non-polar orthorhombic (Pbcn) HfO2 with uncompensated vacancies on 4.69% of the O sites, unstrained Hf32O61 supercell | r2SCAN meta-GGA (remark: not checked against measurements) | energy referenced to the polar Pca21 structure 60.9 meV per formula unit
antipolar orthorhombic (Pbca) HfO2 with Gd on 3.12% of the cation sites, Sc on 3.12% of the cation sites and compensating vacancies on 1.56% of the O sites, stress-free, one quasi-random Hf30GdScO63 cell | r2SCAN+rVV10 (remark: not checked against measurements) | energy referenced to the polar Pca21 structure -17.7 meV per formula unit
Y-Ta co-doped Pbcn Hf0.5Zr0.5O2 (6.25 cat.% Y, 6.25 cat.% Ta), fully relaxed Hf14Zr14Y2Ta2O64 supercell, one special quasi-random structure | r2SCAN meta-GGA (remark: not checked against measurements) | energy referenced to the polar Pca21 structure 38.3 meV per formula unit
B-doped antipolar orthorhombic Pbca HfO2 with 12.5% B on the cation sites and 3.12% charge-compensating O vacancies on the O sites, fully relaxed Hf28B4O62 supercell, one special quasi-random structure | DFT-LDA (remark: not checked against measurements) | energy referenced to the polar Pca21 structure -6.9 meV per formula unit
Y-Ta co-doped Pbcn Hf0.5Zr0.5O2 (12.5 cat.% Y, 12.5 cat.% Ta), fully relaxed Hf12Zr12Y4Ta4O64 supercell, one special quasi-random structure | HSE06 on r2SCAN+rVV10 geometries (remark: not checked against measurements) | energy referenced to the polar Pca21 structure -2.6 meV per formula unit
defective monoclinic Hf0.25Zr0.75O2 (P21/c) containing non-charge-compensated O vacancies, 4.69% of O sites, fully relaxed Zr24Hf8O61 supercell, one special quasi-random structure | DFT (PBEsol) (remark: not checked against measurements) | energy referenced to the polar Pca21 structure -42.9 meV per formula unit
P42/nmc-phase ZrO2 whose cation sites are 3.12% Nb and whose anion sites are 1.56% N, fully relaxed Zr31NbO63N supercell, one special quasi-random structure | HSE06 on r2SCAN+rVV10 geometries (remark: the same calculation in r2SCAN+rVV10 missed its lab check) | energy referenced to the polar Pca21 structure 28.9 meV per formula unit
Be-doped orthorhombic Pbcn Hf0.5Zr0.5O2 with 3.12% of cation sites doped and charge-compensating O vacancies on 1.56% of O sites, fully relaxed Zr16Hf15BeO63 supercell, one special quasi-random structure | DFT (PBEsol) (remark: not checked against measurements) | energy referenced to the polar Pca21 structure 85.1 meV per formula unit
Hf0.5Zr0.5O2 in the antipolar Pbca structure with a cation-site Sn doping level of 6.25%, fully relaxed Hf15Zr15Sn2O64 supercell, one special quasi-random structure | r2SCAN meta-GGA (remark: not checked against measurements) | energy referenced to the polar Pca21 structure -10.7 meV per formula unit
tetragonal (P42/nmc) ZrO2 co-doped with 3.12 at.% Y and 3.12 at.% Nb (cation basis), fully relaxed Zr30YNbO64 supercell, one special quasi-random structure | r2SCAN+rVV10 (remark: this method missed its lab check) | energy referenced to the polar Pca21 structure 20.0 meV per formula unit
P21/c monoclinic phase of ZrO2 with Sm dopants at 12.5% of cation sites and charge-neutralizing O vacancies at 3.12% of sites, fully relaxed Zr28Sm4O62 supercell, one special quasi-random structure | r2SCAN meta-GGA (remark: not checked against measurements; a more distorted form of the stress-free polar phase is lower) | energy referenced to the polar Pca21 structure -34.1 meV per formula unit
cadmium-doped tetragonal ZrO2 (space group P42/nmc) with Cd on 9.38% of its cation sites and compensating vacancies on 4.69% of its O sites, fully relaxed Zr29Cd3O61 supercell, one special quasi-random structure | r2SCAN+rVV10 (remark: this method missed its lab check; the polar phase is strongly distorted; the tetragonal cell is distorted, and is tetragonal only on average) | energy referenced to the polar Pca21 structure -61.2 meV per formula unit